Simulation summary

tetragonal K$_2$PtH$_4$(100) in P4$_2$/mnm, 5.6 Å film | r2SCAN meta-GGA | surface energy: 0.2 J/m^2
trigonal Ni$_2$Cu$_4$Al$_9$ in P$\bar{3}$m1, neutral aluminum-on-copper antisite defect (next to 8 Al and 3 Cu), 45-atom cell, from the pure elements | OFR2 (remark: doubtful: it includes the strain energy of another functional's geometry) | defect formation energy: 2.0 eV
NaAlP2Se6 in C2, sheet, 1 layer | r2SCAN+D3(BJ) | calculated direct band gap: 2.754 eV
tetragonal Ti$_3$Sn(100) in I4/mmm, 4.0 Å film | DFT (PBEsol) | work function φ: 3.9 eV
rhombohedral BaPdZnAl in R3m | r2SCAN meta-GGA | E$_{form}$: -0.5 eV atom⁻¹
tetragonal Nb$_5$WMn$_4$(101) in P4/mmm, 12.0 Å film | DFT (PBEsol) | surface energy: 3.1 J/m^2
rhombohedral Ga$_2$AlAs$_3$ in R3, neutral vacant arsenic site (site 3 of 4), 48-atom cell, from the pure elements | r2SCAN+rVV10 (remark: doubtful: it includes the strain energy of another functional's geometry) | defect formation energy: 3.9 eV
orthorhombic Ca$_3$MgIn(001) in Cmcm, 5.4 Å film | r2SCAN meta-GGA | work function φ: 2.9 eV
monoclinic Ga$_2$Se$_3$, nickel replacing gallium (site 2 of 2), 8.33% Ni | PBEsol+DMFT | largest lasting magnetic moment of any d shell in the paramagnetic regime: 0.675 Bohr magnetons | maximum equal-time d-shell moment: 1.079 Bohr magnetons
monoclinic Mg$_2$NiBr$_6$ in C2/m, 2D form, 2 layers | DFT-LDA | largest local magnetic moment (spin contribution): 1.334 Bohr magnetons
geikielite (MgTiO$_3$) in R$\bar{3}$, iridium replacing magnesium, 1 in 8 | HSE06 hybrid DFT | calculated width of the largest electronic gap close to E$_F$: 2.464 eV | calculated highest occupied to lowest unoccupied eigenvalue gap: 0.000 eV | M$_{tot}$ per cell: 1 Bohr magnetons | largest local magnetic moment (spin contribution): 0.244 Bohr magnetons [experimental value: undoped MgTiO3 (geikielite, R-3): band gap 3.7 eV]
cubic NbVF$_6$ in Fm$\bar{3}$m, zirconium replacing niobium, 1 in 4 | r2SCAN meta-GGA (remark: not the ground state) | electronic DOS in a window of about ±0.4 eV centered on the Fermi energy: 0.476 states/eV per atom | near-E$_F$ spin polarization: -19.99 % | M$_{tot}$ per cell: 8.914 Bohr magnetons | largest local magnetic moment (spin contribution): 2.328 Bohr magnetons
monoclinic WSTe in Cm, neutral tellurium-on-sulfur antisite defect (site 4 of 4), 24-atom cell, from the pure elements | HSE06 hybrid DFT (remark: doubtful: it includes the strain energy of another functional's geometry) | defect formation energy: 1.0 eV
triclinic AgH$_2$SO$_5$ in P$\bar{1}$, neutral vacant silver site (site 1 of 2), 36-atom cell, from the pure elements | r2SCAN meta-GGA | defect formation energy: 1.6 eV
RhGaSb in F-43m, neutral Sb vacancy, 24-atom cell, from the pure elements | OFR2 (remark: doubtful: it includes the strain energy of another functional's geometry) | defect formation energy: 2.4 eV
trigonal Hg$_2$ZnSe$_3$(11$\bar{2}$0) in P3m1, 10.5 Å film | HSE06 hybrid DFT | CBM depth below vacuum: 4.5 eV
TiIrGe in Pnma | PET-OMat-S (machine-learned potential) | E$_{form}$: -0.7 eV atom⁻¹
orthorhombic Hf$_2$TaMoNb$_2$ in Imma | PET-OMat-S (machine-learned potential) | E$_{form}$: 0.0 eV atom⁻¹
ScSnTe in P4/nmm, (001) surface, 8.8 Å film | HSE06 hybrid DFT | calculated bandgap energy: 0.0 eV
rhombohedral Sn$_4$BiTe$_5$ in R$\bar{3}$m, neutral vacant tin site (site 1 of 2), 30-atom cell, from the pure elements | r2SCAN meta-GGA | defect formation energy: -1.0 eV
YbCrO3 in Pnma, S substituting for O (5-fold site), 1 in 24 | DFT (PBEsol) (remark: 4f levels left out; 4f moments left out) | M$_{tot}$ per cell: 24 Bohr magnetons | largest local magnetic moment (spin contribution): 2.746 Bohr magnetons
tetragonal Co$_3$PdNi$_2$(101) in P4/mmm, 9.8 Å film | HISS | net magnetization: 1.4 μB/atom
tetragonal Mg$_5$Ag$_4$Cu(110) in P4/mmm, 9.1 Å film | HSE12s | calculated bandgap energy: 0.0 eV
Hf2Fe3Sn in P63/mmc | PET-OMat-S (machine-learned potential) | C44: 38.88 GPa | ν (Hill average): 0.288 | polycrystalline longitudinal sound velocity: 4.324 km s⁻¹ | isotropic aggregate V$_S$: 2.358 km s⁻¹ | Debye temperature derived from elastic moduli: 312.5 K